Simulation summary

| Crystal | Symmetry | Case | Functional | Conduction-band effective mass [m₀] |
|---|---|---|---|---|
| tetragonal BaFCl | P4/nmm | -1% biaxial strain in the (100) plane | GLLB-SC | 0.55 |